First-principles data

Ir(acac)* + O* ⟶ Ir(CH$_3$C(O)CHC(CH$_2$)O)* + OH* step on Ir(100), acac: acetylacetonate | RPBE//rev-vdW-DF2 | energy barrier measured from the isolated adsorbed reactants: 0.93 eV
reaction Rh(EtCp)(chd)* + O* → Rh(cyclo[C(CHCH3)CHCHCHCH])(chd)* + OH* on Rh(211) precovered with 7.9 O per nm², 1.78 nm² cell, chd: 1,3-cyclohexadiene | optB88-vdW//rev-vdW-DF2 (remark: the same calculation in rev-vdW-DF2 missed its lab check on clean surfaces' barriers; the layer rearranges into a higher form than its reference, and a lower one may exist; an adsorbate's ring lies on the surface, and has nearly left its metal) | energy barrier measured from the isolated adsorbed reactants: 1.17 eV
silicon-assisted abstraction MoOF$_4$* + Si* → MoOF$_3$* + SiF* on Mo(110) precovered with 10.7 Si per nm², 1.12 nm² surface supercell | rev-vdW-DF2 (remark: this method missed its lab check on clean surfaces' barriers; an adsorbed state may be short-lived; a lower path, on which other bonds change too, may exist; the barrier may be too low, as DFT didn't follow the whole path; DFT didn't follow the whole path) | energy barrier measured from the isolated adsorbed reactants: 0.52 eV
the reaction RuCp2* + O* → Ru(Cp)* + cyclo[CH(O)CHCHCHCH]* on Ru(10-15) precovered with 8.9 O per nm², 1.69 nm² cell | RPBE//rev-vdW-DF2 (remark: the layer rearranges into a higher form than its reference, and a lower one may exist; an adsorbate's ring lies on the surface, and has nearly left its metal; the layer rearranges into a lower form than its reference; the layer has a lower arrangement that the search missed; the barrier may be far too high, as the path may not begin at the reactant's lowest pose; the search may have missed a lower arrangement of the layer; the barrier may be too low, as DFT didn't follow the whole path; a lower path may have been missed; only an estimate, as no saddle converged) | energy barrier measured from the isolated adsorbed reactants: 1.16 eV